Cu2YCaGe2 [P-3m1, trigonal], (11-20) face, 4.2 Å film by HSE06 (remark: doubtful: it includes the strain energy of another functional's geometry) → surface energy σ 1.23 J/m2
lutetium oxide [R-3c, rhombohedral], (0001) face, 9.8 Å film by N12 (remark: doubtful: it includes the strain energy of another functional's geometry) → surface energy σ 1.57 J/m2
Rh3MnSc2 [Cmmm, orthorhombic], (010) face, 13.1 Å film by PBEsol → surface energy σ 1.89 J/m2
TaCo3 [P63/mmc], (10-10) surface, 8.8 Å film by PBEsol → surface energy σ 3.18 J/m2
Ce2N2Se [P-3m1, trigonal], (10-11) face, 9.1 Å film by PET-OMat-S (machine-learned potential) → surface energy σ 1.06 J/m2
AlInAu3 [P2_1/m, monoclinic], (010) face, 8.5 Å film by PET-OMAD-S (machine-learned potential) → surface energy σ 0.88 J/m2
Pb2OF2 [P4_2/nmc, tetragonal], (100) face, 16.3 Å film by SCAN+rVV10 (remark: doubtful: it includes the strain energy of another functional's geometry) → surface energy σ 0.45 J/m2
Zn2HgSSe2 [Cm, monoclinic], (010) face, 4.0 Å film by SCAN+rVV10 (remark: doubtful: it includes the strain energy of another functional's geometry) → surface energy σ 0.36 J/m2
ZnCd3S3Te [P3m1, trigonal], (11-20) face, 4.1 Å film by HSE06 → surface energy σ 0.18 J/m2
CaAuIn [Pnma], (100) surface, 3.6 Å film by r2SCAN → surface energy σ 0.82 J/m2
CuCsSe [Cmcm, orthorhombic], (100) face, 8.2 Å film by mBEEF (remark: doubtful: it includes the strain energy of another functional's geometry) → surface energy σ 0.32 J/m2
D022 NbAl3 [I4/mmm], (100) surface, 9.6 Å film by vdW-DF-cx (remark: doubtful: it includes the strain energy of another functional's geometry) → surface energy σ 2.37 J/m2
AgPdZr [I4mm, tetragonal], (110) face, 7.4 Å film by rev-vdW-DF2 (remark: doubtful: it includes the strain energy of another functional's geometry) → surface energy σ 1.60 J/m2
TiGa2 [I41/amd], (001) surface, 6.0 Å film by OFR2 (remark: doubtful: it includes the strain energy of another functional's geometry) → surface energy σ 1.42 J/m2
InPd7Ge2 [I4/mmm, tetragonal], (100) face, 6.0 Å film by rev-vdW-DF2 (remark: doubtful: it includes the strain energy of another functional's geometry) → surface energy σ 1.41 J/m2
Ni4PtSc5 [P4/mmm, tetragonal], (101) face, 9.3 Å film by PBEsol → surface energy σ 1.96 J/m2